First-principles data

zinc-blende InSb in F-43m by PBEsol -> bulk modulus 43 GPa; vs observed: bulk modulus = 47.4 GPa (zincblende)
orthorhombic titanium vanadium carbide TiV2C3 in No. 71 by PET-MAD-S 1.6 (machine-learned potential) -> shear modulus (Hill average) 165.9 GPa, Young's modulus (Hill average) 402.3 GPa, highest zone-centre vibration of the computed cell 693.8 cm⁻¹, energy of mixing from TiC and VC in the Fm-3m structure -1.488 meV/atom, Poisson's ratio (Hill average) 0.212, longitudinal speed of sound in a polycrystal 9.070 km/s
monoclinic ruthenium nickel silicide RuNi7Si4 in No. 12 by PBEsol -> lattice constant a 11.87 Å, lattice constant b 3.755 Å, lattice constant c 6.920 Å, density 7.888 g/cm³, mean distance to the nearest neighbour 2.325 Å, β of the conventional cell 121.5 °
trigonal In2SeS in No. 164 by LDA -> formation energy -0.56 eV per atom